Simulation summary

Formula, Space group, System, Functional, Remark, Binding energy Eb for Fermi level at the host's own trapped hole's level (isolated defects minus complex) [eV]
hafnium oxide, "Pca21, orthorhombic", Sr_Hf-F_O complex, HSE, the host may rearrange around F_O–Sr_Hf(+2); the host may rearrange around Sr_Hf(+2), 0.10